Calculated properties

Q: What does DFT-HSE06 give for a (10-10) slab of In<sub>2</sub>AuLa<sub>3</sub>Mg<sub>3</sub> (P-62m) (13.3 Å thin film)?
A: The calculated electronic band gap is 0.00 eV.

Task: estimate the SOGGA result for a substitutional iridium impurity at the platinum site (Ir<sub>Pt</sub>) in Al<sub>2</sub>CuPt<sub>2</sub> (P4/mbm) (substitution level 1/12).
Answer: electronic density of states near the Fermi level (within about 0.4 eV) 0.242 states/eV per atom

Task: estimate the vdW-DF3-opt1 result for In<sub>5</sub>CuS<sub>4</sub>Se<sub>4</sub> (P-42m).
Answer: calculated largest energy gap near the Fermi level 0.251 eV and calculated energy gap between occupied and unoccupied states 0.251 eV
When In5CuS4Se4 (phase not stated) is measured, the band gap is 1.3 eV (film, spray-pyrolysed).

Task: estimate the PET-OMat-S (machine-learned potential) result for a substitutional thallium impurity at the cadmium site (Tl<sub>Cd</sub>) (site 4 of 4) in Zn<sub>4</sub>Cd<sub>4</sub>SSe<sub>7</sub> (Pm) (substitution level 1/8).
Answer: substitutional energy 1.27 eV

Q: What does HSEsol give for the (11-20) surface of KClF2 (R-3m) (13.0 Å film) (remark: doubtful: it includes the strain energy of another functional's geometry)?
A: The surface energy γ is 0.15 J/m^2.

Task: estimate the HSE06+D3(BJ) result for a substitutional arsenic impurity at the sulfur site (As<sub>S</sub>) (site 1 of 4) in Hf<sub>4</sub>S<sub>4</sub>Se<sub>3</sub>Te (P3m1) (substitution level 1/12).
Answer: electronic density of states near the Fermi level (within about 0.4 eV) 0.116 states/eV per atom

Q: What does DFT-HSE06 give for ZnCd<sub>4</sub>S<sub>3</sub>Se<sub>2</sub> (Cm)?
A: The Cd–neighbour distance averaged over the 4 closest atoms is 2.590 angstrom.

Task: estimate the rMS-RPBEl result for neutral antisite hafnium on the zirconium sublattice (Hf<sub>Zr</sub>) in TiZr<sub>2</sub>HfSi<sub>8</sub> (Amm2) (36 atoms/cell).
Answer: electronic density of states near the Fermi level (within about 0.4 eV) 0.267 states/eV per atom

Task: estimate the r2SCAN+SOC result for Ag<sub>8</sub>Au (I4/mmm).
Answer: calculated electronic band gap 0.00 eV

Task: estimate the DFT-HSE06 result for a (11-20) slab of Mo<sub>6</sub>Ta (R-3) (11.8 Å thin film).
Answer: work function φ 4.23 eV

Task: estimate the DFT-r2SCAN result for a (101) slab of Zn<sub>3</sub>Pt<sub>2</sub>Rh (P4/mmm) (11.4 Å thin film).
Answer: electronic density of states near the Fermi level (within about 0.2 eV) 0.344 states/eV per atom

Q: What does HLE16 give for a (010) slab of AlGa<sub>2</sub>As<sub>3</sub> (Cc) (3.5 Å thin film)?
A: The electron affinity is 4.23 eV.

Task: estimate the r2SCAN+rVV10 result for a (10-10) slab of C14 Fe<sub>2</sub>Hf (P6<sub>3</sub>/mmc) (4.2 Å thin film).
Answer: work function φ 3.79 eV

Q: What does DFT-HSE06 give for the neutral gallium vacancy (V<sub>Ga</sub>) in GaSc<sub>3</sub> (Pm-3m) (32-atom simulation cell, Sc-rich chemical potentials) (remark: doubtful: it includes the strain energy of another functional's geometry)?
A: The E<sub>f</sub> is 2.69 eV.

Q: What does DFT-PBEsol give for a (101)-cut slab of PtSi (thickness ≈ 8 Å, Pd substituted for the outermost Pt)?
A: The calculated electronic band gap is 0.00 eV.

Task: estimate the EAM (force field) result for PdCo<sub>3</sub>Ti<sub>4</sub> (R-3m).
Answer: Hill-averaged shear modulus G<sub>H</sub> 25.07 GPa, modulus of elasticity (Hill average) 70.78 GPa, elastic stiffness coefficient c<sub>11</sub> 212.8 GPa, elastic stiffness coefficient c<sub>12</sub> 107.5 GPa, elastic stiffness coefficient c<sub>13</sub> 80.52 GPa and elastic stiffness coefficient c<sub>33</sub> 239.2 GPa